Calculated properties

Ge$_2$Se$_3$S [Cm, monoclinic], (20$\bar{1}$) surface, outermost layer Se, subsurface S, from the bulk band edges by HSE06 -> IP 6.49 eV
BeSnAsP [I2$_1$2$_1$2$_1$, orthorhombic], (001) surface, outermost layer a half layer of As, subsurface BeSn, from the bulk band edges by HSE06 -> IP 5.44 eV
CuAu$_2$F$_8$ [P2$_1$/c, monoclinic], (001) surface, outermost layer a half layer of Au$_2$F$_6$, subsurface F, from the bulk band edges by r²SCAN -> IP 8.15 eV
Ag2CuPS4 [I-4], (001) surface, ending in Ag (out of AgCu) over 2 S, from the bulk band edges by HSE06 -> IP 5.53 eV
V9S8 [P1], (001) surface, ending in V2S2 over S, from the bulk band edges by r²SCAN -> IP 4.03 eV
AlGeP [P3m1, trigonal], (10$\bar{1}$1) surface, outermost layer Ge, subsurface Al, from the bulk band edges by r²SCAN -> IP 4.99 eV
SrNb$_6$O$_{16}$ [Amm2, orthorhombic], (010) surface, outermost layer Nb$_2$O$_2$, subsurface O, from the bulk band edges by r²SCAN -> IP 6.39 eV
SrO$_2$ [I4/mmm, tetragonal], (001) surface, outermost layer O, subsurface Sr, from the bulk band edges by r²SCAN -> IP 5.04 eV
pyrochlore Nd$_2$Pt$_2$O$_7$, (331) surface, outermost layer O, subsurface 2 Pt (out of NdPt$_3$), O and O, from the bulk band edges by HSE06 (remark: 4f levels left out) -> IP 6.32 eV
Cr$_2$SeS$_3$ [P3m1, trigonal], (0001) surface, outermost layer S, subsurface Cr, S and Se, from the bulk band edges by HSE06 -> IP 6.44 eV
Ge$_5$Si$_{11}$ [Cm, monoclinic], (001) surface, outermost layer Si, subsurface Si, Ge, Si, Si, Si, Si, Si and Si, from the bulk band edges by r²SCAN -> IP 4.83 eV
SrSi$_2$B$_2$O$_8$ [Pnma, orthorhombic], (101) surface, outermost layer a half layer of O, subsurface Sr, from the bulk band edges by HSE06 -> IP 7.83 eV
3R-AgGaO$_2$, (01$\bar{1}$2) surface, outermost layer O, subsurface AgGa, from the bulk band edges by r²SCAN -> IP 5.74 eV
BiCuPtS3 [P212121], (010) surface, ending in BiCuPtS3 over BiCuPtS3, from the bulk band edges by r²SCAN -> IP 5.25 eV
h-BN [P63/mmc], (0001) surface, ending in BN over BN, from the bulk band edges by HSE06 -> IP 6.61 eV
KEr(SO$_4$)$_2$ [P2$_1$/c, monoclinic], (021) surface, outermost layer K (out of KS), subsurface O, O, K, O, S (out of KS) and S, from the bulk band edges by r²SCAN (remark: 4f levels left out) -> IP 7.25 eV
Sr$_6$Si$_2$O [P2$_1$/c, monoclinic], (10$\bar{1}$) surface, outermost layer Sr, subsurface Sr and Sr, from the bulk band edges by r²SCAN -> IP 2.08 eV
ilmenite NiTiO$_3$, (10$\bar{1}$4) surface, outermost layer O, subsurface 2 O, from the bulk band edges by r2SCAN+U -> IP 7.16 eV
Mg$_3$CdTe$_4$ [P$\bar{4}$3m, cubic], (210) surface, outermost layer a half layer of Mg, subsurface a half layer of Te, Mg (out of MgCd) and 2 Te, from the bulk band edges by HSE06 -> IP 6.52 eV
Ba$_2$ReO$_5$ [Pnma, orthorhombic], (001) surface, outermost layer Ba, subsurface O, from the bulk band edges by r²SCAN (remark: The ionisation energy lies outside the usual range, so it may be wrong) -> IP 1.44 eV
Cs$_2$TlBr$_5$ [Pnma, orthorhombic], (101) surface, outermost layer 2 Br, subsurface Cs, TlBr (out of CsTlBr), Cs (out of CsTlBr), Br and 2 Br, from the bulk band edges by HSE06 -> IP 6.13 eV
Sr$_2$ZnGe$_2$OS$_6$ [P$\bar{4}$2$_1$m, tetragonal], (110) surface, outermost layer a half layer of Zn, subsurface 2 S, from the bulk band edges by HSE06 -> IP 6.66 eV
α-HgI$_2$, (113) surface, outermost layer I, subsurface Hg, from the bulk band edges by r2SCAN+rVV10 -> IP 6.40 eV
TiO(SO4) [C2/c], (001) surface, ending in O over Ti, from the bulk band edges by HSE06 -> IP 10.20 eV